Simulation summary

Task: estimate the PBE result for MgSc2C2 (space group P-6m2, hexagonal) (+1% biaxial strain in the (0001) plane).
Answer: strain energy 2.072 meV/atom and average of the two in-plane principal stresses (tension taken as positive) 2.250 GPa

Task: estimate the MACE-MPA-0+D3(BJ) (machine-learned potential) result for GaAlN2 (space group P3m1) (+1.2% biaxial strain in the (0001) plane).
Answer: strain energy 4.155 meV/atom and average of the two in-plane principal stresses (tension taken as positive) 4.973 GPa

Q: What does SevenNet-0 (machine-learned potential) give for LiAsO3 (space group R-3c, rhombohedral) (+0.5% biaxial strain in the (0001) plane)?
A: The strain energy is 0.282 meV/atom and the average of the two in-plane principal stresses (tension taken as positive) is 0.747 GPa.

Q: What does Stillinger-Weber (force field) give for Cd4SSeTe2 (space group P3m1, trigonal) (+2% uniaxial strain along [0001], other dimensions held)?
A: The strain energy is 3.304 meV/atom and the applied uniaxial stress (σ > 0 for tension) is 1.749 GPa.

Q: What does PBE give for WMoO6 (space group Pmma, orthorhombic) (+2.4% shear strain between [100] and [001])?
A: The strain energy is 1.242 meV/atom and the shearing stress is 1.144 GPa.

Q: What does SevenNet-l3i5 (machine-learned potential) give for Mn3Fe3Sn2 (space group P-6m2, hexagonal) (+1% biaxial strain in the (0001) plane, other dimensions held)?
A: The strain energy is 2.889 meV/atom and the average of the two in-plane principal stresses (tension taken as positive) is 3.225 GPa.

Task: estimate the PET-OMat-S (machine-learned potential) result for NiFe (space group Cm, monoclinic) (-1% biaxial strain in the (001) plane).
Answer: strain energy 1.660 meV/atom and average of the two in-plane principal stresses (tension taken as positive) -2.409 GPa

Q: What does PBEsol give for CsKHCl (space group P4mm, tetragonal) (+2.4% uniaxial strain along [001])?
A: The strain energy is 0.830 meV/atom and the applied uniaxial stress (σ > 0 for tension) is 0.370 GPa.

Task: estimate the PET-OMAD-S (machine-learned potential) result for Ge15Si (space group P3m1, trigonal) (-1.2% biaxial strain in the (0001) plane).
Answer: strain energy 3.214 meV/atom and average of the two in-plane principal stresses (tension taken as positive) -1.926 GPa

Task: estimate the MACE-MPA-0 (machine-learned potential) result for Li16Ta2N8O (space group R-3, rhombohedral) (+1.5% biaxial strain in the (0001) plane).
Answer: strain energy 2.215 meV/atom and average of the two in-plane principal stresses (tension taken as positive) 2.322 GPa

Task: estimate the PBE result for NaLiO8Cl2 (space group Amm2, orthorhombic) (+1.2% biaxial strain in the (100) plane).
Answer: strain energy -0.080 meV/atom and average of the two in-plane principal stresses (tension taken as positive) 0.349 GPa

Task: estimate the PET-OMAD-S+D3(BJ) (machine-learned potential) result for YSc2N3 (space group P-3m1, trigonal) (+1.6% uniaxial strain along [1-100], other dimensions held).
Answer: strain energy 3.630 meV/atom and applied uniaxial stress (σ > 0 for tension) 6.021 GPa

Q: What does PBEsol give for NiSi3P4 (space group I-42m) (-0.75% biaxial strain in the (110) plane)?
A: The strain energy is 1.422 meV/atom and the average of the two in-plane principal stresses (tension taken as positive) is -1.731 GPa.

Task: estimate the PET-OMAD-S (machine-learned potential) result for LaTiSi2 (space group Pmn21) (+0.5% biaxial strain in the (001) plane).
Answer: strain energy 0.600 meV/atom and average of the two in-plane principal stresses (tension taken as positive) 1.000 GPa

Q: What does PBEsol give for Cu2ZnSnSe4 (space group I-42m) (+4.5% biaxial strain in the (001) plane)?
A: The strain energy is 15.98 meV/atom and the average of the two in-plane principal stresses (tension taken as positive) is 2.356 GPa.

Q: What does PET-OMAD-S (machine-learned potential) give for TaMo3N4 (space group P2/m, monoclinic) (+1.5% uniaxial strain along [001])?
A: The strain energy is 3.694 meV/atom and the applied uniaxial stress (σ > 0 for tension) is 8.077 GPa.

Task: estimate the PET-OMAD-S (machine-learned potential) result for Ba2BiTaO6 (space group C2/m) (-0.5% biaxial strain in the (100) plane).
Answer: strain energy 0.697 meV/atom and average of the two in-plane principal stresses (tension taken as positive) -1.415 GPa

Task: estimate the PBE result for Ca4PBiO (space group I4mm, tetragonal) (+1% biaxial strain in the (100) plane, other dimensions held).
Answer: strain energy 1.752 meV/atom and average of the two in-plane principal stresses (tension taken as positive) 1.104 GPa

Task: estimate the GFN1-xTB (tight binding) result for GeSi2N4 (space group Cc) (-2.4% uniaxial strain along [010]).
Answer: strain energy 4.614 meV/atom and applied uniaxial stress (σ > 0 for tension) -5.601 GPa

Q: What does PBEsol give for B5P3As2 (space group R3m, rhombohedral) (+3% uniaxial strain along [0001], other dimensions held)?
A: The strain energy is 12.58 meV/atom and the applied uniaxial stress (σ > 0 for tension) is 10.68 GPa.

Task: estimate the CHGNet 0.3.0 (machine-learned potential) result for a nanosheet of ZrTe2 (+1% uniaxial strain along a shortest lattice vector, other dimensions held).
Answer: strain energy 0.151 meV/atom and uniaxial membrane stress (negative in compression) 0.115 N/m

Task: estimate the PET-OMAD-S+D3(BJ) (machine-learned potential) result for trigonal Te (+1.6% uniaxial strain along [11-20]) (remark: doubtful).
Answer: strain energy -0.224 meV/atom and applied uniaxial stress (σ > 0 for tension) -0.104 GPa

Task: estimate the PET-MAD-S 1.6 (machine-learned potential) result for a nanosheet of WSeTe (+1% uniaxial strain along a shortest lattice vector).
Answer: strain energy 0.800 meV/atom and uniaxial membrane stress (negative in compression) 0.748 N/m

Q: What does PBE give for Ti2SiGe (space group Pmmm, orthorhombic) (+1.5% biaxial strain in the (001) plane, other dimensions held) (remark: doubtful)?
A: The strain energy is 6.848 meV/atom.

Task: estimate the PBEsol result for cuprite (Cu2O) (+2.4% biaxial strain in the (001) plane).
Answer: strain energy 1.845 meV/atom

Q: What does PBEsol give for cubic perovskite CsCdF3 (space group Pm-3m, cubic) (-2% biaxial strain in the (001) plane)?
A: The strain energy is 6.761 meV/atom and the average of the two in-plane principal stresses (tension taken as positive) is -2.829 GPa.

Q: What does PET-MAD-S 1.6 (machine-learned potential) give for V2W3 (space group C2/m, monoclinic) (+3.6% uniaxial strain along [001])?
A: The strain energy is 14.94 meV/atom and the applied uniaxial stress (σ > 0 for tension) is 8.613 GPa.

Q: What does PBE give for Pb2ZrTiO6 (space group Amm2, orthorhombic) (+1% uniaxial strain along [010])?
A: The strain energy is 0.587 meV/atom and the applied uniaxial stress (σ > 0 for tension) is 1.159 GPa.

Task: estimate the PBE result for In2GaAs3 (space group P63mc) (+0.5% biaxial strain in the (0001) plane).
Answer: strain energy 0.447 meV/atom and average of the two in-plane principal stresses (tension taken as positive) 0.557 GPa

Task: estimate the r2SCAN result for ScGaO3 (space group R32) (-1.2% biaxial strain in the (0001) plane).
Answer: strain energy 3.963 meV/atom and average of the two in-plane principal stresses (tension taken as positive) -5.013 GPa

Task: estimate the MACE-MPA-0 (machine-learned potential) result for Pd6GeSi2 (space group P-62m, hexagonal) (+1% biaxial strain in the (0001) plane).
Answer: strain energy 0.906 meV/atom and average of the two in-plane principal stresses (tension taken as positive) 0.938 GPa

Task: estimate the PBE result for Cs4PbCl6 (space group R-3c, rhombohedral) (-1.6% biaxial strain in the (11-20) plane).
Answer: strain energy 1.868 meV/atom and average of the two in-plane principal stresses (tension taken as positive) -0.382 GPa